{"formula": "amorphous indium gallium oxide with an atomic In:Ga ratio of 1:5", "case": "O atom (bonded to 2 In and 1 Ga; 2.77 Å from the defect) at an O vacancy holding two H (charge 0; as two H on metals; the missing O was bonded to 3 Ga; nearest metals Ga at 2.0 Å, Ga at 2.1 Å, Ga at 2.5 Å, Ga at 3.4 Å and In at 3.5 Å)", "xc": "r2SCAN meta-GGA", "remark": "such values missed their lab check; a learned potential made the glass; the sign means little, as η is near 1", "nuclear quadrupole coupling constant C_Q of ¹⁷O [MHz]": 4.98, "EFG asymmetry parameter η": 0.98}
{"formula": "amorphous In-Ga oxide (In:Ga = 1:2)", "case": "O atom (bonded to 1 In and 2 Ga; 3.51 Å from the defect) at interstitial H (charge -1; as a hydroxyl; nearest metals Ga at 2.4 Å, Ga at 2.5 Å, Ga at 2.7 Å, Ga at 2.8 Å and In at 3.2 Å)", "xc": "HSE06 on r2SCAN geometries", "remark": "such values missed their lab check; a learned potential made the glass; it may ionize in a larger cell; metals trap two of the electrons, and in HSE06 such forms are almost never as stable as charge +1", "nuclear quadrupole coupling constant C_Q of ¹⁷O [MHz]": 6.01}
{"formula": "amorphous In-Zn oxide (In:Zn = 2:1)", "case": "O atom (bonded to 4 In at 2.14 to 2.25 Å), defect-free, quenched sample 5", "xc": "r2SCAN meta-GGA", "remark": "such values missed their lab check; a learned potential made the glass", "nuclear quadrupole coupling constant C_Q of ¹⁷O [MHz]": -2.30, "EFG asymmetry parameter η": 0.30}
{"formula": "amorphous indium zinc oxide with an atomic In:Zn ratio of 5:1", "case": "O atom (bonded to 3 In and 1 Zn; 3.68 Å from the defect) at interstitial H (charge -1; as a hydroxyl; nearest metals Zn at 2.4 Å, Zn at 2.4 Å, Zn at 2.5 Å, In at 2.5 Å and In at 3.1 Å)", "xc": "LAK on r2SCAN geometries", "remark": "such values missed their lab check; a learned potential made the glass; metals trap two of the electrons, and in HSE06 such forms are almost never as stable as charge +1; includes a lasting rearrangement of the glass", "nuclear quadrupole coupling constant C_Q of ¹⁷O [MHz]": -1.88}
{"formula": "amorphous indium gallium oxide with an atomic In:Ga ratio of 1:1", "case": "O atom (bonded to 3 Ga; 3.14 Å from the defect) at an O vacancy holding two H (charge 0; as two H on metals; the missing O was bonded to 3 Ga; nearest metals Ga at 1.6 Å, Ga at 2.1 Å, Ga at 2.4 Å, In at 3.3 Å and Ga at 3.4 Å)", "xc": "r2SCAN meta-GGA", "remark": "such values missed their lab check; a learned potential made the glass; includes a lasting rearrangement of the glass", "nuclear quadrupole coupling constant C_Q of ¹⁷O [MHz]": 5.13, "EFG asymmetry parameter η": 0.69}
{"formula": "non-crystalline In–Ga–Zn oxide with [In]:[Ga]:[Zn] = 2:3:1", "case": "O atom (bonded to 3 Ga at 1.91 to 1.96 Å), defect-free quenched configuration #4", "xc": "HSE06 on r2SCAN geometries", "remark": "such values missed their lab check; a learned potential made the glass; the sign means little, as η is near 1", "nuclear quadrupole coupling constant C_Q of ¹⁷O [MHz]": 4.32}
{"formula": "non-crystalline In–Ga–Zn oxide with [In]:[Ga]:[Zn] = 3:2:1", "case": "O atom (bonded to 4 In; 3.00 Å from the defect) at an O vacancy (charge +2; the missing O was bonded to 3 In and 1 Ga; nearest metals In at 2.3 Å, In at 2.4 Å, Ga at 2.4 Å, In at 2.5 Å and Ga at 3.7 Å)", "xc": "HSE06 on r2SCAN geometries", "remark": "such values missed their lab check; a learned potential made the glass", "nuclear quadrupole coupling constant C_Q of ¹⁷O [MHz]": -2.58}
{"formula": "non-crystalline In–Ga–Zn oxide with [In]:[Ga]:[Zn] = 2:1:3", "case": "O atom (bonded to 2 In, 1 Ga and 1 Zn; 3.33 Å from the defect) at interstitial H (charge +1; as a hydroxyl; nearest metals Zn at 2.4 Å, Zn at 2.4 Å, In at 2.5 Å, In at 2.6 Å and In at 2.7 Å)", "xc": "HSE06 on r2SCAN geometries", "remark": "such values missed their lab check; a learned potential made the glass", "nuclear quadrupole coupling constant C_Q of ¹⁷O [MHz]": 3.21}